Computed values

Calculations on the (101) surface of Si4C (space group I4_1/amd) (d_slab = 10.4 Å) with BEEF-vdW (remark: doubtful: it includes the strain energy of another functional's geometry) yield a γ_surf of 1.17 J m-2. Calculations on the (110) surface of Pd2AgGa (space group P4/mmm) (d_slab = 6.2 Å) with DFT-r2SCAN yield an average nearest-neighbor distance of 2.601 Å, a height difference between the highest and lowest nuclei in the film of 4.441 Å and a shortest interatomic contact of 2.479 Å. With DFT-HSE06, we obtain for Zr substituting for Hf (Zr_Hf) in TlCuHfS3 (space group Cmcm) (1 of 6 replaced) (remark: doubtful: it includes the strain energy of another functional's geometry) an energy of substitution of -0.07 eV. Calculations on Rh substituting for Ga (Rh_Ga) in wurtzite gallium nitride (1 of 18 replaced) with DFT (LDA) yield a total spin magnetic moment of the cell of 2 μB and a largest atomic spin magnetic moment of 1.107 μB. With rVV10, we obtain for an ultrathin sheet of Hf3Pt2Se10 (space group C2/m) (2L) a cleavage energy Ecl of 0.40 J m-2. With SCAN+rVV10, we obtain for CsKPdH6 (space group F-43m) an effective mass of electrons of 0.78 m_0. Calculations on MoAl5 (space group P6322) with r²SCAN+D3(BJ) yield a D(E) averaged from about 0.4 eV below to about 0.4 eV above EF of 0.186 states/eV per atom. Calculations on Zn substituting for Al (Zn_Al) in WFe4Al (space group F-43m) (1 of 4 replaced) with DFT-r2SCAN yield a D(E) averaged from about 0.4 eV below to about 0.4 eV above EF of 0.601 states/eV per atom, a spin polarization around the Fermi energy of 20.02 %, a total spin magnetic moment of the cell of 33.05 μB and a largest atomic spin magnetic moment of 2.390 μB. With r²SCAN+D3(BJ)+SOC, we obtain for HfIrRhSn (space group I-4m2) (remark: doubtful) a D(E) averaged from about 0.4 eV below to about 0.4 eV above EF of 0.352 states/eV per atom. With PBEsol+SOC, we obtain for Fe4MnSi7 (space group C2/m) (dopants far apart) a D(E) averaged from about 0.4 eV below to about 0.4 eV above EF of 0.460 states/eV per atom, a total spin magnetic moment of the cell of 7.35 μB, a largest atomic spin magnetic moment of 3.045 μB and a highest atom-resolved orbital moment mL in absolute value of 0.017 μB. With PET-MAD-S 1.6 (machine-learned potential), we obtain for Ge substituting for Ga (Ge_Ga) (next to 6 Cr, 4 Ga and 4 Mn) in Cr3MnGa2 (space group P4mm) (1 of 8 replaced) an energy of substitution of 0.32 eV. With DFT-PBEsol, we obtain for HfTa2MoC3 (space group Cm) a D(E) averaged from about 0.4 eV below to about 0.4 eV above EF of 0.316 states/eV per atom. With PET-MAD-S 1.6 (machine-learned potential), we obtain for AuSnSb (space group Pbca) a ΔHf of -0.10 eV/atom. With HISS, we obtain for the (11-20) surface of Sr2P (space group R-3m) (d_slab = 4.5 Å) (remark: doubtful: it includes the strain energy of another functional's geometry) a γ_surf of 0.57 J m-2. Calculations on Li substituting for Bi (Li_Bi) in rhombohedral perovskite BiAlO3 (1 of 8 replaced) with r²SCAN-L (remark: doubtful: it includes the strain energy of another functional's geometry) yield an energy of substitution of 1.57 eV. With HSE12s, we obtain for SnSe5 (space group C2/m) a computed minimum vertical band gap of 1.409 eV. Calculations on MoSiGe (space group Cmmm) with LAK yield a D(E) averaged from about 0.4 eV below to about 0.4 eV above EF of 0.113 states/eV per atom. With MS1, we obtain for the (11-20) surface of CdZn4S2Te3 (space group R3m) (8.3 Å film) an electron affinity χ of 3.57 eV. With PET-MAD-S 1.6 (machine-learned potential), we obtain for CaY2Au2ZnIn3 (space group Imm2) a bulk modulus B of 68 GPa. With PBEsol+D3(BJ), we obtain for CdInSbS (space group R3m) a computed band gap of 0.00 eV. With DFT-r2SCAN, we obtain for a neutral Ti interstitial in Ti10Ga3As3 (space group P-62m) (48-atom cell) a max. displacement of host atoms of 0.274 Å. With r²SCAN+D3(BJ), we obtain for the (010) surface of Ti5In (space group Amm2) (7.3 Å film) a γ_surf of 2.17 J m-2. With HSEsol, we obtain for an ultrathin sheet of InSiTeS2 a VBM depth below vacuum of 6.40 eV. Measurements on bulk LiI (NaCl structure, Fm-3m) find a band gap of 6.1 eV. With evGW0@r²SCAN, we obtain for the (110) surface of lithium iodide (LiI) (space group Fm-3m) (d_slab = 8.4 Å) a computed band gap of 6.65 eV.